Mn2CoS2O4 (space group Cm); r²SCAN+rVV10 (remark: doubtful); spin polarisation near the Fermi level -40.23 %